Simulation summary

1. rhombohedral BaMn2(PO4)2 in R-3, temperature: 300, mass of: Ba, mass: 40.0: Boltzmann equation in r2SCAN+U, with Ba's mass set to 40 r2SCAN+U BTE mode-averaged phonon linewidth normalized by frequency at 300 K with mass substitution on one element 2.43 %, interband tunnelling share of the lattice thermal conductivity at 300 K (Boltzmann equation, r²SCAN+U, modified mass for one element) 11.73 %, relative contribution of four-phonon processes to the scattering of heat-carrying modes at 300 K, from the r²SCAN+U Boltzmann transport equation with the atomic mass of one element modified 12.0 %, mean free path above which phonons carry half of the heat at 300 K (Boltzmann transport equation, r²SCAN+U, altered mass for one element) 10.7 nm
2. YScO3 in Pnma, gap: G0W0: G0W0 from r2SCAN calculated G0W0 direct quasiparticle gap 7.16 eV
3. trigonal LaAgZnAs2 (10-11) surface in P3m1: r2SCAN surface energy per unit area 0.49 J/m^2
4. orthorhombic Sr2Ag5Al5 in Pmmm: isotropic Eliashberg theory in r2SCAN T_c (isotropic Migdal–Eliashberg) 0.3 K
5. triclinic CuAu2AsO4 in P1: HSE06 calculated band-gap energy 1.52 eV
6. monoclinic CoAl2Si2 in C2/m: r2SCAN mass per unit volume 4.03 g/cm^3, signed distance to the hull of all other phases (positive above) 75 meV atom⁻¹, crystal binding energy relative to isolated atoms 4.46 eV/atom, N(E_F) 0.26 per eV per atom
7. tetragonal CaZnSn2As4 in I-4: r2SCAN+rVV10 Debye velocity v_D 1.94 km/s, longitudinal sound velocity along the fastest direction 4.04 km/s, slowest speed of sound in any crystal direction 1.45 km/s, polycrystalline specific acoustic impedance ρv_L 18.5 MRayl, Cahill minimum thermal conductivity κ_min at 300 K 0.42 W/m-K
8. trigonal Mg2Ga2Te2S3 in P-3m1: AMSET without the carriers' screening of phonons (r2SCAN's bands fitted to HSE06's, with spin-orbit coupling) μ_h (AMSET, 600 K) 30 cm² V⁻¹ s⁻¹, (S²σ)_max for hole doping (AMSET, T = 600 K) 5.3 μW/(cm K²), AMSET thermopower at 600 K for 10¹⁹ cm⁻³ hole doping 303 μV/K, p-type zT_max at 600 K for an assumed κ_lat 0.28, AMSET hole mobility along the second-best axis at 600 K 44 cm² V⁻¹ s⁻¹, Fröhlich scattering rate for holes in the pristine material at 600 K 153.7 per ps
9. monoclinic Ca6Al2O in C2/m: r2SCAN width of the spectral range with hyperbolic behavior 0.27 eV, C* 4, L* colour parameter 79, CIE a* 2, colour coordinate b* 4, smallest principal value of ħω_p 1.64 eV
10. orthorhombic BiInTe in Pnma: HSE06 ΔH_f -0.31 eV/atom
11. wurtzite MgTe in P63mc: HSE06 calculated minimum direct energy gap 3.30 eV, calculated fundamental gap including spin–orbit effects 3.02 eV, mass per unit volume 3.73 g/cm^3, signed distance to the hull of all other phases (positive above) -506 meV atom⁻¹; vs experiment: band gap = 3.49 eV (β, wurtzite, direct), density = 3.85 g/cm³ (wurtzite)
12. monoclinic ordered Ta0.5Nb0.5O2 in P2_1: HSE06 calculated band-gap energy 1.12 eV